Compound; Symmetry; System; Theory; Remark; Result; experiment
LaCdAsI2; R3m, No. 160; -; r²SCAN+rVV10; -; "mass per unit volume 5.44 g/cm³; energy above the lowest-energy combination of other phases 167 meV/atom; cohesive energy E_c 3.40 eV per atom"; -
InVSe2; P-6m2, No. 187; -; r²SCAN+rVV10; -; total magnetic moment per atom 0.00 Bohr magnetons per atom; -
NH4Br phase IV; -; -; the Wannier-Mott model (on r²SCAN's masses and permittivity); -; "E_b (Wannier-Mott) 0.381 eV; Wannier-Mott exciton radius 6.3 angstrom"; -
rhombohedral BiAlO3; R3c; -; HSE06; without LO-TO splitting; highest Γ-point phonon frequency 755 1/cm; -
Rh2BiAs; Pmn21, No. 31; -; isotropic Eliashberg theory in r²SCAN; -; r2SCAN superconducting transition temperature from isotropic Eliashberg theory 1.3 K; -
LiNi4Sn5; P-6m2, No. 187; -; r²SCAN; -; r2SCAN square-wire resistivity ρ (w = 8 nm, T = 300 K) 13.7 μΩ-cm; -
K3Cu3Sb2; I-43m, No. 217; -; r²SCAN+rVV10; -; cell volume per atom 28.3 Å³/atom; -
MnBr2; P-3m1, No. 164; -; r²SCAN+U; -; "electron density-of-states effective mass 5.90 m_0; smallest splitting between the lowest and next conduction bands near the conduction band minimum 0.75 eV; effective electron mass m_n* in the direction of lowest mass 1.11 m_0; CB to CB+1 separation ΔE at the CBM k-point 0.90 eV; hole density-of-states effective mass 5.10 m_0; minimum splitting between the top two valence bands near the VBM 0.00 eV"; -
Na2Li(SH)3; Cm, No. 8; -; r²SCAN+rVV10; -; "m_h* along the heaviest direction 3.38 m_0; energy separation between the highest and second-highest valence bands at the VBM k-point 0.27 eV; min[E_CB2(k) − E_CB1(k)] for k near the CBM 0.60 eV; minimum splitting between the top two valence bands near the VBM 0.11 eV; energy separation between the CBM and the opposite-spin conduction band edge 0.00 eV; absolute VBM offset between spin channels 0.00 eV"; -
LiMgH3; R3c, No. 161; -; r²SCAN; -; "largest squared coupling factor of the longitudinal thickness mode 0.4 %; piezoelectric charge coefficient d_33 along the direction of its maximum 1.6 pC/N; e_33,max 0.19 C/m²; largest transverse piezoelectric stress coefficient e31,f of a film clamped in plane 0.20 C/m²; piezoelectric voltage coefficient g_33 along the direction of its maximum 16.4 mV m/N; max. harvester FoM e31,f²/ε 0.4 GPa"; -
NaCo2AuO4; P-6m2, No. 187; temperature: 300; Boltzmann equation in PET-MAD (on a structure that the potential relaxed and DFT didn't); -; "MLIP-BTE ⟨κ_lat⟩ at 300 K 36.90 W m⁻¹ K⁻¹; lattice thermal conductivity along the most conductive direction at 300 K from the Boltzmann transport equation with a machine-learned potential 52.40 W m⁻¹ K⁻¹; lattice thermal conductivity along the least conductive direction at 300 K (BTE, machine-learned potential) 5.80 W m⁻¹ K⁻¹; lattice thermal conductivity anisotropy ratio κ_max/κ_min at 300 K (BTE, machine-learned potential) 8.96; direction-averaged LTC in the isotopically pure limit at 300 K (MLP-based phonon BTE) 36.90 W m⁻¹ K⁻¹; mean relative phonon linewidth at 300 K (BTE, machine-learning potential) 0.6 %"; -
Ba2CaMoO6; Fm-3m, No. 225; -; r²SCAN; -; "mass per unit volume 5.70 g/cm³; energy above the lowest-energy combination of other phases -46 meV/atom; cohesive energy E_c 5.83 eV per atom"; -
K2NbO3(OH); Pc; -; r²SCAN; -; cell volume per atom 13.9 Å³/atom; -
ZrNiAl5; P4/mmm, No. 123; -; phonons alone in r²SCAN, at 300 K; -; mean free path of conduction electrons at 300 K with the r2SCAN meta-GGA 10.4 nm; -
KRuAs; P4/nmm, No. 129; -; PBEsol with the coupling to phonons; -; linear specific heat coefficient 3.74 mJ/(mol K²); -
glaserite K3Na(SO4)2; -; -; r²SCAN; -; "mass per unit volume 2.73 g/cm³; energy above the lowest-energy combination of other phases -4 meV/atom; cohesive energy E_c 4.34 eV per atom"; density 2.65 g/cm³ (glaserite)